1. bare W(110), reaction HfCp(NMe2)3 → C11H22HfN3* + H* (by C-H scission; HfCp(NMe2)3 = (cyclopentadienyl)tris(dimethylamido)hafnium) at a full inhibitor layer of butanal (bound by butanal → C4H7O* + ½ H2; 4.0 per nm²), 1.48 nm² cell, gas at 10 Pa: transition-state theory on r²SCAN+rVV10 (remark: not checked against measurements; a product has no bond to the surface, and might desorb; with estimated vibrations) log10 k_r (reverse reaction, k_r in s⁻¹) at 250 °C -0.5